compound	space group	system	theory	result
RhIr2Fe	I-4m2	at 4 GPa	DFT-r2SCAN	electronic density of states near the Fermi level (within about 0.2 eV) 0.696 states/eV per atom; mean magnitude of the group velocity on the Fermi surface 4.052 10⁵ m/s; spin polarization around the Fermi energy 7.62 %; highest spin moment of any atom 3.232 μB
In2B2PSb3	R3m	-	DFT-PBEsol	electronic density of states near the Fermi level (within about 0.2 eV) 0.207 states/eV per atom
SrLiZn2Ga	Imm2	-	DFT-HSE06	electronic density of states near the Fermi level (within about 0.2 eV) 0.458 states/eV per atom
ZnAgAu2	P4/mmm	at 6 GPa	SOGGA	electronic density of states near the Fermi level (within about 0.2 eV) 0.282 states/eV per atom; mean magnitude of the group velocity on the Fermi surface 9.871 10⁵ m/s
Sc3PtRh2Ga3	P-62m	-	DFT-PBEsol	electronic density of states near the Fermi level (within about 0.2 eV) 0.678 states/eV per atom
MgAgAl4	C2/m	+2.4% biaxial strain in the (001) plane, other dimensions held	DFT-r2SCAN	electronic density of states near the Fermi level (within about 0.2 eV) 0.354 states/eV per atom; strain energy 10.15 meV per atom; mean in-plane normal stress in the tension-positive convention 3.680 GPa
Sc3SiC	Pm-3m	-	DFT-PBEsol	electronic density of states near the Fermi level (within about 0.2 eV) 0.450 states/eV per atom; Hill shear modulus 93.09 GPa; VRH-averaged elastic modulus E 220.2 GPa; elastic tensor component C11 273.4 GPa; elastic tensor component C12 36.84 GPa; elastic tensor component C44 79.25 GPa
InPdBaSi2	I4mm	-	DFT-PBEsol	electronic density of states near the Fermi level (within about 0.2 eV) 0.334 states/eV per atom; Hill shear modulus 36.30 GPa; VRH-averaged elastic modulus E 94.10 GPa; elastic tensor component C11 137.3 GPa; elastic tensor component C12 42.22 GPa; elastic tensor component C13 52.67 GPa
AlZn2PdY4	R-3m	-	DFT-r2SCAN	electronic density of states near the Fermi level (within about 0.2 eV) 0.576 states/eV per atom
MgCd2Sn	P4/mmm	on the lattice of MgAg2Sn	DFT-HSE06	electronic density of states near the Fermi level (within about 0.2 eV) 0.284 states/eV per atom; mean magnitude of the group velocity on the Fermi surface 13.39 10⁵ m/s
Ga2InSbN4	R3m	-	LAK	electronic density of states near the Fermi level (within about 0.2 eV) 0.309 states/eV per atom
In3Pd2	P-3m1	+1% uniaxial strain along [11-20]	HISS	electronic density of states near the Fermi level (within about 0.2 eV) 0.218 states/eV per atom; strain energy 0.633 meV per atom; uniaxial tensile stress (negative in compression) 1.129 GPa
TaSiAs	P4/nmm	-	TASK	electronic density of states near the Fermi level (within about 0.2 eV) 0.215 states/eV per atom
AgPd2Mg	P4/mmm	on the lattice of MgPd2Zn	r2SCAN+rVV10	electronic density of states near the Fermi level (within about 0.2 eV) 0.230 states/eV per atom; mean magnitude of the group velocity on the Fermi surface 10.62 10⁵ m/s
ordered VGe0.25Sn0.75	Amm2	-	rev-vdW-DF2	electronic density of states near the Fermi level (within about 0.2 eV) 1.149 states/eV per atom
NiRuGe	P4/nmm	-	DFT-r2SCAN	electronic density of states near the Fermi level (within about 0.2 eV) 0.522 states/eV per atom; spin polarization around the Fermi energy -46.23 %; highest spin moment of any atom 1.176 μB; Drude plasma energy ħω_p averaged over directions 3.228 eV; intraband plasma energy for polarisation parallel to the basal plane 3.292 eV; Drude plasma energy ħω_p along the c axis 3.096 eV
Pd2Ni3Co	P3m1	-	DFT-HSE06	electronic density of states near the Fermi level (within about 0.2 eV) 0.336 states/eV per atom; spin polarization around the Fermi energy -27.35 %; highest spin moment of any atom 2.013 μB
TaSi2	Cmcm	-	r2SCAN+SOC	electronic density of states near the Fermi level (within about 0.2 eV) 0.365 states/eV per atom
HfPdCuSi2	I-4m2	-	optB88-vdW	electronic density of states near the Fermi level (within about 0.2 eV) 0.271 states/eV per atom
SrPt2GeAl	I-4m2	-	rev-vdW-DF2	electronic density of states near the Fermi level (within about 0.2 eV) 0.474 states/eV per atom
Cu3C	P6322	-	LDA (VWN)	electronic density of states near the Fermi level (within about 0.2 eV) 0.669 states/eV per atom
Sr2Cu2In	Immm	-	DFT-PBEsol	electronic density of states near the Fermi level (within about 0.2 eV) 0.568 states/eV per atom; Hill shear modulus 20.94 GPa; VRH-averaged elastic modulus E 54.12 GPa; Drude plasma energy ħω_p averaged over directions 3.983 eV; direction-averaged ρλ 17.42 10⁻¹⁶ Ω m²; Poisson's ratio ν_H in the Hill approximation 0.292
SnHf4PN2	P-6m2	-	AM05	electronic density of states near the Fermi level (within about 0.2 eV) 0.282 states/eV per atom
GaNiMo	Imma	-	optB86b-vdW	electronic density of states near the Fermi level (within about 0.2 eV) 0.564 states/eV per atom